CaLaPd5P2 in P4/mmm, No. 123 by DFT-PBEsol → average DOS within approximately ±0.4 eV of the Fermi level 0.256 states/eV per atom
V3AlC2 in P63/mmc, B substituting for C, 1 in 16 by DFT-HSE06 → average DOS within approximately ±0.4 eV of the Fermi level 0.345 states/eV per atom
HfMnIr2 in Pmmm, neutral Ir vacancy (site 2 of 2), 32-atom cell by DFT-r2SCAN → average DOS within approximately ±0.4 eV of the Fermi level 0.341 states/eV per atom, total spin magnetic moment of the cell 0.000 μB, largest on-site spin moment 3.977 μB
Pt3TeS2Se3 in Cm, No. 8, neutral S on the Se site (SSe) (site 3 of 3), 27 atoms/cell by rev-vdW-DF2 → average DOS within approximately ±0.4 eV of the Fermi level 0.224 states/eV per atom
CoNi3Al4 in Pmmm, No. 47, Li dopant on a Ni site (LiNi) (site 2 of 2), 1/12 substitution by DFT-PBEsol → average DOS within approximately ±0.4 eV of the Fermi level 0.472 states/eV per atom, degree of spin polarisation around EF 0.81 %, total spin magnetic moment of the cell 0.668 μB, largest on-site spin moment 0.180 μB
Nb2VRh in P42/mmc, No. 131, Mo dopant on a vanadium site (Mo_V), 1/8 substitution by r2SCAN+SOC → average DOS within approximately ±0.4 eV of the Fermi level 0.955 states/eV per atom
Mg4Au3Bi in R-3m, No. 166, neutral B interstitial (B_i), 32 atoms/cell by HSEsol → average DOS within approximately ±0.4 eV of the Fermi level 0.241 states/eV per atom
In2PAs in P3m1, neutral In-on-As antisite, 36-atom cell by DFT-r2SCAN → average DOS within approximately ±0.4 eV of the Fermi level 0.292 states/eV per atom
Sc3ZrO in Cm, No. 8, neutral O vacancy (VO) (next to 6 Sc), 30 atoms/cell by vdW-DF → average DOS within approximately ±0.4 eV of the Fermi level 1.164 states/eV per atom
Cd4SnSe5 in C2/m, Bi substituting for Cd (site 1 of 2), 1 in 12 by DFT (LDA) → average DOS within approximately ±0.4 eV of the Fermi level 0.105 states/eV per atom
ZrIr2Ni in P4/mmm, No. 123 by DFT-PBEsol → average DOS within approximately ±0.4 eV of the Fermi level 0.772 states/eV per atom
MgYbGa4 in P-6m2, No. 187, Sr dopant on an Yb site (SrYb), 1/6 substitution by DFT-r2SCAN (remark: doubtful) → average DOS within approximately ±0.4 eV of the Fermi level 0.930 states/eV per atom
Sr2PtPd3Ga4 in P-4m2, No. 115, Pb dopant on a Ga site (PbGa) (site 1 of 3), 1/16 substitution by DFT-HSE06 → average DOS within approximately ±0.4 eV of the Fermi level 0.405 states/eV per atom
Ca2TaIr4Ga3 in C222, Hg substituting for Ga (4-fold site), 1 in 9 by DFT-PBEsol (remark: doubtful: it relaxed to a cell whose proportions differ from the given one's by over 8%) → average DOS within approximately ±0.4 eV of the Fermi level 0.510 states/eV per atom
La2PdAs2 in P63/mmc, No. 194, neutral As on the Pd site (AsPd), 30 atoms/cell by DFT-r2SCAN → average DOS within approximately ±0.4 eV of the Fermi level 0.257 states/eV per atom
Cu2In2Sb in C2/m, No. 12, Pt dopant on a Cu site (PtCu), 1/12 substitution by DFT-r2SCAN → average DOS within approximately ±0.4 eV of the Fermi level 0.380 states/eV per atom